First-principles data

Formula  Space group  Case  Theory  Remark  Result
wurtzite InN  P63mc  As substituting for In, 1 in 24  GGA-PBEsol  -  substitution energy 1.50 eV
YLuO3  R-3  (0001) surface, 19.8 Å film  GGA-PBEsol  -  ionization potential 3.34 eV
LaIr2PdAl4  R-3m, #166  -  PET-OMAD-S (machine-learned potential)  without LO-TO splitting  top optical phonon 335 cm⁻¹
wolframite-type scandium tantalate  P2/c, #13  Lu_{Ta}, 12.5% Lu doping  GAM  -  net spin moment of the cell 2 μB; largest spin moment on one atom 0.553 μB
IrPTe  P21/c, #14  -  N12-SX  -  calculated band gap 1.51 eV
lanthanum diselenide  C2/m, #12  neutral Cu_{i}, supercell of 24 atoms, under selenium-rich conditions  r2SCAN+SOC  doubtful: it includes the strain energy of another functional's geometry  defect formation energy 1.98 eV
Ru2B3  P63/mmc  S substituting for B (6-fold site), 1 in 24  HISS  -  density of states within about 0.4 eV of the Fermi level 0.122 states/eV per atom
Ti3Ru2Au  P4/mmm  (101) surface, 11.6 Å film  r2SCAN meta-GGA  -  work function 3.72 eV